DFT results

NbW₂MoSe₈ (P6̄m2, hexagonal), As replacing Se (site 3 of 4), 1 out of 24 | PBE+D3(BJ) | substitution energy: 1.51 eV
(001)-oriented Pt surface (Fm3̄m, cubic), 9.9 Å thick film | PBE (remark: doubtful: it includes the strain energy of another functional's geometry) | surface formation energy: 1.95 J m⁻²; vs expt.: Pt (Fm-3m): mean surface energy 2.28 J/m² (solid at melting point)
Al₄In₂Ga₂Te₃Se₅ (Pm, monoclinic) | MACE-MPA-0+D3(BJ) (machine-learned potential) | Voigt–Reuss–Hill shear modulus: 14.66 GPa | polycrystalline Young's modulus (Hill): 37.19 GPa | maximum phonon frequency at Γ (simulation cell): 348.5 cm⁻¹ | energy of mixing ΔE_mix (reference states: In₆Ga₂Te₃Se₅ and Al₆Ga₂Te₃Se₅, both in space group Pm): -3.694 meV per atom | Poisson's ratio ν_H in the Hill approximation: 0.268
ZnF₂ (Pbcn, orthorhombic), neutral Zn vacancy, fluorine-rich, 24 atoms/cell | SevenNet-0+D3(BJ) (machine-learned potential) | E_f: 0.64 eV
(111)-oriented α-Fe surface, 4.8 Å thick film | PBEsol | geometric slab thickness excluding atomic radii: 3.773 angstrom
(100)-oriented Au₃CuSn₄ surface (C2/m, monoclinic), 5.4 Å thick film | PBEsol | mean NN distance: 2.654 angstrom | geometric slab thickness excluding atomic radii: 5.074 angstrom | shortest interatomic distance: 2.538 angstrom
GeSb₂S₂Te₂ (R3m, rhombohedral) | rev-vdW-DF2 | average volume per atom: 26.6 Å^3/atom
TiNbCo4 (F-43m) | PBEsol | cell length a: 6.600 angstrom
Y3Au2, (100) film, about 8 Å thick, with Ag for the outermost Au | PBEsol | work function φ: 3.50 eV
(0001)-oriented HgSn₃ surface (P6₃/mmc, hexagonal), 11.0 Å thick film | PET-OMAD-S (machine-learned potential) | surface formation energy: 0.35 J m⁻²
(110)-oriented CsCl-type MgAu surface, 6.9 Å thick film | PBEsol | work function φ: 4.15 eV
MgZnO₂ (P3m1, trigonal), neutral Cu at an interstitial site, vs. pure elements, 36 atoms/cell | PBEsol (remark: doubtful: it includes the strain energy of another functional's geometry) | E_f: 3.39 eV
α-CaH₂, neutral H vacancy (11-fold site), 24 atoms/cell | PBEsol | mean radial displacement of the defect's first coordination shell (positive outward): 0.006 angstrom | maximum change in position of a host atom: 0.052 angstrom
Hf₃C₂N (Immm, orthorhombic), neutral N vacancy, 30 atoms/cell | rev-vdW-DF2 | mean density of states in a window of roughly ±0.4 eV centred on E_F: 0.189 states/eV per atom
HfZrSe₂Te₂ (P2/m, monoclinic) | PBE+D3(BJ) | cell length a: 6.420 angstrom | b: 3.755 angstrom | cell length c: 6.592 angstrom
ZnWO₄ (C2/c, monoclinic), freestanding sheet, 3 monolayers | PBE | electron affinity: 4.41 eV